Computed values

r2SCAN+rVV10 predicts that C28H28Br2Cd2N4O10 [P-1] has a dNN(N–Cd) of 2.27 Å.